Simulation summary

According to DFT-r2SCAN, Ac3CoO6 in Cmc21 has a density of 7.98 g/cm³, an energy above competing phases of 25 meV/atom and a cohesive energy of 6.28 eV/atom.